Simulation summary

Formula & System & Method & Remark & Result \\
\hline
self-trapped holes (a peroxide at charge +2) in amorphous In-Ga-Zn oxide (In:Ga:Zn = 1:1:2) & - & HISS & a learned potential made the glass; not checked against measurements, and a related check on crystals missed & s.d. across sites at the valence band maximum of the transition energy level ε(+2/0), with the VBM as the energy zero 0.15 eV \\
hydroxylated wurtzite ZnO(10-10), with 3.0 terminal OH, 3.0 bridging OH and 3.0 H2O per nm² & Si atom (in Cl5Si2; bonded to 3 Cl and Si) of the adsorbed product of the step O-H* + Si2Cl6 → O-Si(SiCl3)Cl2* + HCl (SiCl3 = trichlorosilyl), coverage 0.75 per nm² & r2SCAN ΔSCF on r2SCAN+rVV10 geometries & not checked against measurements; the product may have lower forms & Si 2p3/2 BE shift (reference: Si attached to Si and 3 Cl in Si₂Cl₆ vapor) -1.48 eV; Si 2p3/2 chemical shift in the initial-state approximation, referenced to silicon bonded to 3 Cl and one Si in the free Si₂Cl₆ molecule -0.62 eV; Si 2p3/2 final-state shift vs. Si with 3 Cl and one Si as nearest neighbors in Si₂Cl₆ vapor -0.86 eV \\
NiCl₂* → NiCl* + Cl* on Al/Ni-terminated NiAl(110) with 7.5 preadsorbed CH₃ per nm² & A = 0.94 nm² & harmonic transition-state theory on RPBE//rev-vdW-DF2 & the layer has a lower arrangement that the search missed; the saddle has no imaginary mode on a rigid slab; the layer rearranges into a higher form than its reference, and a lower one may exist; the barrier may be too low, as DFT didn't follow the whole path & log₁₀ of the reaction probability per gas-surface collision at 300 °C, without blocking by the layer -3.7 \\
amorphous In-Zn oxide (In:Zn = 5:1) & O atom (bonded to 4 In and 1 Zn at 2.05 to 2.37 Å), defect-free, quenched sample 4 & HSE06 on r2SCAN geometries & such values missed their lab check; a learned potential made the glass; the sign means little, as η is near 1 & ¹⁷O quadrupolar coupling constant C_Q -1.81 MHz \\
amorphous In-Zn oxide (In:Zn = 1:2) & Zn atom (bonded to 4 O at 1.92 to 2.10 Å), defect-free, quenched sample 7 & r2SCAN & such values missed their lab check; a learned potential made the glass; the sign means little, as η is near 1 & C_Q(⁶⁷Zn) -18.9 MHz; quadrupole asymmetry parameter η 0.90 \\
the reaction CH2OH* → CHOH* + H* on Al/Cu-terminated θ-CuAl2(101) & - & harmonic transition-state theory on RPBE//rev-vdW-DF2 & - & base-10 logarithm of the forward reaction rate constant in s⁻¹ at 200 °C -1.4; base-10 logarithm of the forward reaction rate constant in s⁻¹ at 300 °C 1.1; base-10 logarithm of the forward reaction rate constant in s⁻¹ at 400 °C 2.8; log10(k_rev/s⁻¹) at 300 °C, per site at unit coverages 5.9 \\
amorphous phase of In-Ga-Zn-O with 1:3:2 cation stoichiometry & Ga atom (with a share of the trapped electrons; neighbours O at 1.88, 1.95 and 1.98 Å; nearest metal Ga at 2.52 Å; 1.64 Å from the defect) at an O vacancy holding one H (charge -1; as H on metal; the missing O was bonded to 2 Ga and 1 Zn; nearest metals Ga at 1.5 Å, Ga at 1.6 Å, Zn at 2.0 Å, Ga at 3.5 Å and Zn at 3.5 Å) & r2SCAN & a learned potential made the glass; metals trap two of the electrons, and in HSE06 such forms are almost never as stable as charge +1 & additional s electron count in the atom's sphere compared with its defect-free value 0.13 \\
pristine copper (111) substrate & O atom (bonded to C and Al, and to Cu of the surface) of intact adsorbed AlMe2(OiPr), at a coverage of 0.67/nm² & r2SCAN ΔSCF on r2SCAN+rVV10 geometries & not checked against measurements & core-level O 1s binding-energy shift (relative to O bonded to C and Al in gaseous AlMe2(OiPr), after adding the adsorbate-free surface's work function) -1.09 eV; initial-state part of the O 1s shift (relative to O bonded to C and Al in gaseous AlMe2(OiPr), after adding the adsorbate-free surface's work function) 1.45 eV; final-state (screening) part of the O 1s shift (relative to O bonded to C and Al in gaseous AlMe2(OiPr), after adding the adsorbate-free surface's work function) -2.54 eV \\
amorphous phase of In-Ga-Zn-O with 5:1:3 cation stoichiometry & O atom (bonded to 3 In and 1 Zn; 2.96 Å from the defect) (the lower in coupling of 2 such) at an O vacancy with one H 3.8 Å away (charge -1; as H on metal; the missing O was bonded to 1 Ga and 2 Zn; the metals nearest to the vacant site are In at 1.6 Å, In at 1.8 Å, Zn at 1.9 Å, Zn at 3.5 Å and In at 3.6 Å) & HSE06 on r2SCAN geometries & such values missed their lab check; a learned potential made the glass; it may ionize in a larger cell; metals trap two of the electrons, and in HSE06 such forms are almost never as stable as charge +1 & ¹⁷O quadrupolar coupling constant C_Q 0.82 MHz \\
rock salt MgO & Cr_Mg center, neutral defect with 4 unpaired electrons & PBEsol (partly with r2SCAN force constants) + T-matrix and Boltzmann transport & the same calculation in r2SCAN missed its lab check; leaves out scattering by the defect's spin or reorientation; may not be converged in the phonon mesh; sensitive to a small gap between the defect's levels & lattice thermal conductivity at 300 K for a defect concentration of 1 × 10¹⁷ cm⁻³ 54.2 W m⁻¹ K⁻¹; kL (300 K, defect conc. 1e18 cm⁻³) 54.1 W m⁻¹ K⁻¹; κL at 300 K with 1 × 10¹⁹ defects/cm³ 52.6 W m⁻¹ K⁻¹; lattice thermal conductivity κL (300 K, 1e20 defects/cm³) 43.9 W m⁻¹ K⁻¹; kL (300 K, defect conc. 1e21 cm⁻³) 23.9 W m⁻¹ K⁻¹ \\
gaseous MoCp2(OH)2 & - & ωB97X-D3(BJ) & - & permanent dipole moment 3.98 D \\
amorphous phase of In-Ga-Zn-O with 3:1:1 cation stoichiometry & O atom (bonded to 1 In, 1 Ga and 2 Zn; 2.64 Å from the defect) at an O vacancy with one H 3.6 Å away (charge -1; as H on metal; the missing O was bonded to 3 In; the metals nearest to the vacant site are Ga at 1.7 Å, In at 1.7 Å, In at 2.3 Å, In at 3.1 Å and In at 3.1 Å) & LAK on r2SCAN geometries & such values missed their lab check; a learned potential made the glass; it may ionize in a larger cell; metals trap two of the electrons, and in HSE06 such forms are almost never as stable as charge +1 & ¹⁷O quadrupolar coupling constant C_Q 2.62 MHz \\